Simulation summary

BiP4Sb3Se4 (P1, No. 1) by rVV10 -> density 4.835 g/cm³, mean distance to the nearest neighbour 2.414 Å, lattice constant a 6.375 Å, lattice constant b 7.504 Å, lattice constant c 8.335 Å, mean distance from the Se site to its first shell of neighbours 2.331 Å
F4HTl5 (C2/m, No. 12) by PET-MAD-S 1.6 (machine-learned potential) -> volume 21.1 Å³ per atom